First-principles data

an O vacancy with 2 N in place of 2 O beside it near the interface of amorphous Al2O3 on amorphous SiO2 (depth in a-Al2O3 = 0.6 Å, relative to interface 1) was studied in HSE06 hybrid DFT (remark: one site in one model), where its net magnetic moment (spin only) in charge state +1 equals 1 μ_B and its largest Hirshfeld atomic magnetic moment, on N, in charge state +1 equals 0.75 μ_B.

Within PW6B95-D3(BJ)//ωB97X-D3(BJ), the gas-phase proton-transfer reaction Al(CH3)(NH2)Cl + NH3 → Al(NH2)2Cl + CH4 is found to have a ΔH of reaction at 298 K of -84.5 kJ/mol.

Within r²SCAN on r²SCAN+rVV10 geometries, an N atom (bonded to O of the surface) of reacted NF3 (split into NO (with O from the slab, with no bond to the surface) and 3 × F (on Ga)) on bare β-Ga2O3(010) (coverage 0.73 per nm²) (remark: the surface is metastable, as it has a lower form; other products may be lower; less sure, as electrons probably drifted into a level that the hole pulls down) is found to have a Bader charge of N with the core hole (hole charge included) of 0.16 e and a change in adsorbate Bader electron population from the ground state to the core-hole state (overestimates electron transfer) of 1.69.

Within HSE06 ΔSCF, a Ga atom (bonded to 4 N at 1.92 to 2.02 Å; 2.4 Å from the defect's centre; 3.5 Å into the GaN from the interface at the Ga face (0001) of GaN) at interstitial H (charge +1; 1.3 Å into the GaN from the interface at the Ga face (0001) of GaN) in a stack of Al2O3 on GaN(0001) (remark: atoms' shifts narrowly missed their lab check; one small model of the interface; the glass has partly ordered) is found to have a Ga 2p binding energy minus its average over interior sites of the GaN without the defect of 0.52 eV.

Within HSE06 on r²SCAN geometries, an O atom (bonded to 2 In and 1 Ga; to 3 In and 1 Ga without the defect; 2.42 Å from the defect) at an O vacancy holding two H (charge 0; as two H on metals; the missing O was bonded to 1 In, 2 Ga and 1 Zn; nearest metals Ga at 1.7 Å, Zn at 1.8 Å, In at 2.2 Å, Ga at 3.1 Å and In at 3.7 Å) in non-crystalline In–Ga–Zn oxide with [In]:[Ga]:[Zn] = 2:1:1 (remark: such values missed their lab check; a learned potential made the glass) is found to have an electric quadrupole coupling constant C_Q of the O-17 nucleus of 6.31 MHz.

A Ga atom (neighbours O at 1.79, 1.80, 1.88 and 1.90 Å; nearest metal Ga at 3.12 Å; 2.42 Å from the defect) at interstitial H (charge +1; as a hydroxyl; nearest metals Ga at 2.4 Å, Ga at 2.5 Å, Zn at 2.9 Å, In at 3.1 Å and Ga at 3.2 Å) in non-crystalline In–Ga–Zn oxide with [In]:[Ga]:[Zn] = 1:2:1 was studied in r2SCAN meta-GGA (remark: not checked against measurements; a learned potential made the glass; without the cell's charged background, about 0.2 eV higher per unit of positive charge; with the core hole its sign may differ), where its initial-state Ga 1s binding energy relative to the average for gallium in the defect-free film equals 0.27 eV and its initial-state Ga 1s core-level shift (CLS) from the same atom's binding energy in the pristine structure equals 0.39 eV.

Within HSE06 ΔSCF on r²SCAN+rVV10 geometries, a C atom (bonded to O and 2 C; one of 2 alike) of intact adsorbed acetylacetone (enol) on non-crystalline HfO2 carrying 6.7 OH per nm² of surface (surface concentration Γ = 0.84 nm⁻²) (remark: not checked against measurements; one small patch, and a learned potential made the glass; less sure, as electrons probably drifted into a level that the hole pulls down) is found to have a ΔBE of C 1s with respect to C bonded to O and 2 C in isolated acetylacetone (C-O 1.25 Å, C-C 1.43 to 1.50 Å) of -0.45 eV.

the reactant complex of the gas-phase abstraction Rh(EtCp)(cod) + OH → Rh(cyclo[C(CHCH3)CHCHCHCH])(cod) + H2O (doublet; cod: 1,5-cyclooctadiene) was studied in PBE0-D3(BJ)//ωB97X-D3(BJ) (remark: not checked against measurements), where its enthalpy minus the summed enthalpies of the isolated reactants, all at 298 K equals -57.9 kJ/mol.

the reaction SiH3CH3* → CH3* + SiH3* on Si-terminated MnP-type RhSi(011) (axes b < a < c) precovered with 12.6 Si per nm² (1.58 nm² cell) was studied in rev-vdW-DF2 (remark: not checked against measurements; the search may have missed a lower arrangement of the layer), where its ΔE_rxn (species adsorbed separately) equals -0.78 eV.

Within r²SCAN+rVV10//rev-vdW-DF2, NH2NH on Mo(321) in the presence of preadsorbed acac (1.8 ligands/nm²) (1.67 nm² cell, acac: acetylacetonate) (remark: the same calculation in rev-vdW-DF2 missed its lab check on clean surfaces; the layer has a lower arrangement that the search missed; the clean surface's cell may differ in width) is found to have an adsorption energy relative to that on the clean surface (positive = destabilized) of 0.16 eV.

Within HSE06 hybrid DFT, V_Ga near the SiO2/GaN(1-100) interface (d = 1.5 Å from interface 2 into GaN, NN: 4 N) (remark: one site in one model; a metastable level; the defect moves or rebonds away from this site; this method missed its lab check) is found to have a trap level (+2/+1) below EC of GaN of 2.56 eV, a thermodynamic transition level ε(+2/+1) relative to the valence band maximum of amorphous SiO2 of 1.93 eV and an energy from the +2/+1 transition level up to the amorphous SiO2 CBM of 5.55 eV.

Mn on Si's site in zinc-blende SiGe (F-43m) (an ordered alloy, charge -2, spin 5/2, about Td symmetry, nucleus: Ge with 3 Si at 2.37 Å and 1 Mn at 2.46 Å, 2.46 Å from the atom with the most spin, mean of 4 alike) was studied in DD-PBE0 on HSE06 geometries, where its Voronoi spin population of the atom equals 0.034 electrons.